Calculated properties

| crystal | space group | case | method | remark | surface energy [J/m²] |
|---|---|---|---|---|---|
| (110) Cs2BaSrSi2Te6 surface | C2, monoclinic | - | r2SCAN | - | 0.26 |
| (30-31) Tl4AlBr3Cl4 surface | P63, hexagonal | - | r2SCAN+rVV10 | perhaps lowered by a distortion | 0.20 |
| (102) Zr2Ni2H5 surface | Amm2, orthorhombic | spin polarisation off | r2SCAN | - | 1.44 |
| (130) Sr12Al14O32Te surface | I-4, tetragonal | - | r2SCAN | - | 1.11 |
| (100) LaRuGe3 surface | Pm-3n, cubic | - | r2SCAN | - | 1.06 |
| Ni2ZnGe3 | P-4m2 | (101) surface, no spin | r2SCAN | - | 1.00 |
| (111) InAlS3 surface | Cc, monoclinic | - | r2SCAN | may be polar | 0.48 |
| (10-17) Be4GeSi2BC3N surface | R3m, rhombohedral | - | r2SCAN | may be polar | 2.07 |
| (010) PbIn16Se7S16 surface | P1, triclinic | - | r2SCAN | perhaps lowered by a distortion | 0.35 |
| (130) MgZr4Pt4Au2Pb4Sn surface | I-4, tetragonal | - | r2SCAN+rVV10 | may be polar | 1.52 |
| (312) Rb5Gd2Sc3O10 surface | Cmcm, orthorhombic | - | r2SCAN+rVV10 | - | 0.95 |
| (110) Ba12HgPt5O18 surface | P-1, triclinic | - | r2SCAN | - | 0.72 |
| (111) Ba4GeTe2 surface | I-42d, tetragonal | - | r2SCAN+rVV10 | - | 0.62 |
| Ca2Cu2Ga | Immm | (211) surface | PBEsol | - | 0.92 |
| FeCo2B | Pnma | (110) surface | r2SCAN | - | 2.51 |
| (10-13) BaPdAs surface | P63/mmc, hexagonal | - | r2SCAN | - | 0.79 |
| W4BeB4 | Cmcm | (151) surface | r2SCAN | - | 2.32 |
| (01-12) BeTiN2 surface | P3m1, trigonal | - | r2SCAN | - | 1.46 |
| Al4TiO8 | C2/m | (20-1) surface | r2SCAN | - | 1.05 |
| RhPdBi6 | Pmmn | (011) surface | r2SCAN | - | 0.62 |
| NiCrO2 | P21/m | (11-1) surface | r2SCAN | - | 1.10 |
| (10-10) Ba5As3 surface | P63/mcm, hexagonal | - | r2SCAN+rVV10 | may be polar | 0.63 |
| K2MgHg2S4 | Ibam | (011) surface | r2SCAN+rVV10 | - | 0.35 |
| (016) Zn6As3Br2Cl surface | I212121, orthorhombic | - | r2SCAN+rVV10 | - | 0.53 |